Simulation summary

crystal  symmetry  functional  PDOS(EF) of iridium 5d orbitals per eV per atom of Ir  PDOS(EF) of zinc 3d orbitals per eV per atom of Zn  PDOS(EF) of gallium 4s orbitals per eV per atom of Ga  PDOS(EF) of gallium 4p orbitals per eV per atom of Ga
Ir2Zn6Ga  C2/m  r²SCAN  0.49  0.009  0.078  0.26